| Compound | Symmetry | Case | Theory | Remark | Result |
|---|---|---|---|---|---|
| tin ditelluride | Pa-3, No. 205 | - | HSE06 | - | theoretical bandgap 0.00 eV |
| ZrMoWN3 | Imm2, No. 44 | - | PET-OMat-S (machine-learned potential) | - | enthalpy of formation -0.54 eV/atom |
| sulfur | Pnnm, No. 58 | +1.5% isotropic strain within the (001) plane | rev-vdW-DF2 | doubtful: the result may have an error that comes from the set-up or the analysis | average electron effective mass 0.75 m₀ |
| tetragonal CHN | I4mm, No. 107 | P = 4 GPa | rVV10 | - | average electron effective mass 1.13 m₀ |
| Ta3W2Co | Cmmm | on the lattice of Ta3W2Mo | r2SCAN | - | theoretical bandgap 0.00 eV |
| Mn3P | P6322, No. 182 | - | rMS-RPBEl | not the ground state; doubtful: the cells may be in different spin or electronic states, so their differences needn't come from the stated change | net magnetic moment μ 1.57 μB/atom |
| HgZn3S2Se2 | Pmm2, No. 25 | - | PET-MAD-S 1.6 (machine-learned potential) | without LO-TO splitting | highest Γ-point phonon frequency 297 1/cm |
| Mg2HgSe2Te | Cmc21 | - | PET-MAD-S 1.6 (machine-learned potential) | - | mean atomic volume 29.5 Å³/atom |
| SrAu2Zn2 | P4/nmm, No. 129 | lattice fixed to that of SrAu2Al2 | r2SCAN | - | bulk modulus K 74 GPa |
| Pb3ZnSe3Te | Pm, No. 6 | - | GW (G₀W₀@PBEsol) | - | theoretical bandgap 1.36 eV |
| V5RuGe2 | P-4m2 | - | r²SCAN+D3(BJ)-ATM | - | enthalpy of formation -0.49 eV/atom |
| C14H14N4O4 | P-1, No. 2 | +3% equibiaxial strain in (001), other strain components zero | DD-r²SCANH | - | theoretical bandgap 5.00 eV |
| LaPd6Sb | P4/mmm | - | OFR2 | - | mean atomic volume 17.0 Å³/atom |
| WNb3C2N2 | P3m1, No. 156 | - | PBEsol | - | mean atomic volume 10.7 Å³/atom |
| InSbS3 | Cmc21, No. 36 | - | rev-vdW-DF2 | - | mean atomic volume 23.9 Å³/atom |
| TiAuTl2 | P4/mmm, No. 123 | - | MACE-MPA-0 (machine-learned potential) | without LO-TO splitting | highest Γ-point phonon frequency 154 1/cm |